DFT results

the (010) K2Li2HfSe4 surface (No. 12) (4.0 Å film) was studied in PBEsol, where its specific surface energy equals 0.30 J/m².